bare TiN(100) slab, one impact of a neutral 5 eV H atom, incident along the normal, aimed at a point 0.1 Å from the highest Ti atom, on a line that passes 0.10 Å from Ti 0.2 Å below the top and 0.10 Å from N 2.2 Å below the top, slab at 0 K | r2SCAN molecular dynamics (remark: the error in the total energy is over a tenth of the energy lost; one trajectory, not a mean; leaves out the loss to the electrons, which may be larger) | kinetic energy of the atoms that stay (at the run's end, after 75 fs): 0.14 eV | gain in potential energy (at the run's end, after 75 fs): 0.13 eV | energy carried off by the damping that stands for the surrounding solid (at the run's end, after 75 fs): 0.00 eV
rearranged form of bare C54-TiSi2(001), after adsorbing 0.6 O per nm², cell area 1.57 nm² | rev-vdW-DF2//r2SCAN+rVV10 (remark: a rebuilt layer, which a real surface needn't reach) | work function: 4.59 eV | change in work function from the unmodified surface: 0.00 eV
rhombohedral yttrium oxide fluoride, lithium dopant on an yttrium site, each chemical potential set to the energy per atom of the pure element | rev-vdW-DF2 with HSE06 band edges (remark: not checked against measurements) | formation energy with Fermi level in mid gap: 5.50 eV | most stable charge with Fermi level in mid gap: -2 e
a bilayer of GaSe-type GaInTe2 (Te-Ga-In-Te from the bottom) on GaSe-type GaInTe2 (Te-In-Ga-Te from the bottom) in AbbA BaaB stacking, sites lettered from the bottom, anions in capitals | rev-vdW-DF2 with spin-orbit coupling (remark: not checked against measurements) | valence band maximum relative to the vacuum above (at 0.08 of the way from Γ to K): -5.110 eV | share of the valence band maximum on layer 1 from the bottom: 50 % | share of the valence band maximum on layer 2 from the bottom: 50 % | conduction band minimum relative to the vacuum above (at M): -4.472 eV | share of the conduction band minimum on layer 1 from the bottom: 50 % | share of the conduction band minimum on layer 2 from the bottom: 50 %
N on O's site near the interface of amorphous HfO2 on amorphous InGaZn4O7, 2.9 Å into the amorphous InGaZn4O7 from interface 2, at a site bonded to 1 Ga + 3 Zn | HSE06 (remark: one site in one model; the glass itself may hold the carrier; includes a wider rearrangement of the stack; not converged with the cell's size; its depth differs with its charge; this method missed its lab check; includes rebonding) | mass-weighted displacement ΔQ between the charge states (+3/-1): 24.0 amu^½ Å
the reaction CNH* → CN* + H* on Ni/Si-terminated NiSi(111) | harmonic transition-state theory on RPBE//rev-vdW-DF2 | log10 of the backward rate constant in s⁻¹ (300 °C, per site at unit coverages): 1.8
a-InGaZnO (In:Ga:Zn = 2:1:3), Zn atom (with a share of the trapped electrons; neighbours O at 2.00, 2.02 and 2.03 Å; nearest metal In at 2.58 Å; 2.36 Å from the defect) at interstitial H (charge -1; as a hydroxyl; nearest metals Zn at 2.4 Å, Ga at 2.4 Å, Zn at 2.4 Å, Zn at 2.7 Å and Ga at 3.1 Å) | HSE06 on r2SCAN geometries (remark: such values missed their lab check; a learned potential made the glass; it may ionize in a larger cell; metals trap two of the electrons, and in HSE06 such forms are almost never as stable as charge +1) | quadrupole coupling C_Q of ⁶⁷Zn: 31.8 MHz | field-gradient asymmetry η: 0.07
gas-phase oxidative addition of CH4 to Rh(CH2CHCH2)(CO)2 to form RhH(CH2CHCH2)(CH3)(CO)2 | PBE0-D3(BJ)//ωB97X-D3(BJ) (remark: the same calculation in ωB97M-V missed its lab check on transition metals' reaction enthalpies; a species has a lower, rearranged form) | reaction enthalpy at 298 K: 116.8 kJ/mol
ordered Hf0.5Zr0.5O2 in Pc, #7, pair made of an yttrium dopant on a zirconium site and a lanthanum dopant on a hafnium site, polar orthorhombic phase, Hf and Zr in alternate (001) planes, charge -1, spin 1/2, about C1 symmetry, nucleus: Y with 7 O at 2.16 to 2.37 Å, part of the defect, 6.97 Å from the atom with the most spin | HSE06 (remark: this charge is never the stable one; the defect's images may have set the spin's place; the isotropic part lacks core polarization) | principal ⁸⁹Y hyperfine value (smallest in size): 0.05 MHz | principal ⁸⁹Y hyperfine value (middle in size): 0.11 MHz | principal ⁸⁹Y hyperfine value (largest in size): 0.12 MHz
OH⁻-mediated Si–Ge bond scission in the SiGe model cluster SiH2(GeH3)-GeH3 in water, etchant at 1 mol/L, no additional explicit waters, associative path | DLPNO-CCSD(T)/CBS//B3LYP-D4 plus ωB97M-V/SMD solvation (remark: this method missed its lab check; with so few waters the separated reactants lie too high, so the etchant seems too reactive) | Gibbs energy of the product complex relative to the separated reactants (25 °C): -76.8 kJ/mol
polar orthorhombic (Pca21) Hf0.75Zr0.25O2 with Ca on 6.25% of the cation sites and compensating vacancies on 3.12% of the O sites, σ = 0, Hf23Zr7Ca2O62 SQS (one configuration), homogeneous P reversal through Pbcm, O anions traversing the metal planes | r2SCAN+rVV10 (remark: not checked against measurements) | switching barrier: 147.0 meV per formula unit | energy of the reversed state relative to the start, with the dopants left in place: -3.2 meV per formula unit | spontaneous polarization (half the charge switched along c): 64.4 μC/cm²
4H-carborundum in P63mc, #186, cadmium dopant on a silicon site, 4H host, spin-1 center with charge 0 at the hexagonal silicon site, roughly Cs symmetric | PBEsol on HSE06 geometries | net spin on all the C atoms: 1.69 electrons | net spin on all the Cd atoms: 0.15 electrons | net spin on all the Si atoms: 0.16 electrons